Simulation summary

theta-Al2O3, magnesium-on-aluminum substitution, 6-fold O-coordinated Al site, mean distance 1.93 Å, total magnetic moment 2 μB for q = +1 and 1 μB for q = 0
functional: DD-r²SCAN
remark: from an extrapolated curve; such values missed their lab check
E_rel (q = +1, from the q = 0 geometry): 1.48 eV
Huang-Rhys parameter for charge state +1, from the relaxed geometry of charge state 0: 24

m-ZrO2, antimony-on-zirconium substitution, net magnetization 1 μB (q = 0), 0 μB (q = -1)
functional: DD-r²SCAN
remark: one charge is never the lowest (negative U); such values missed their lab check
E_rel (q = 0, from the q = -1 geometry): 1.18 eV
Huang-Rhys parameter for charge state 0, from the relaxed geometry of charge state -1: 26
effective vibrational quantum ħΩ at charge 0 along the generalized coordinate Q between charge states 0 and -1: 40 meV
E_rel (q = -1, from the q = 0 geometry): 1.25 eV
Huang-Rhys parameter for charge state -1, from the relaxed geometry of charge state 0: 30
effective vibrational quantum ħΩ at charge -1 along the generalized coordinate Q between charge states 0 and -1: 37 meV